Task: estimate the HSE06 result for SrAuPdSi2 in I-4m2, #119.
Answer: density of states within about 0.2 eV of the Fermi level 0.338 states/eV per atom, shear modulus (Hill average) 47.22 GPa, Young's modulus (Hill average) 122.3 GPa, elastic constant C11 164.7 GPa, elastic constant C12 48.34 GPa and elastic constant C13 76.65 GPa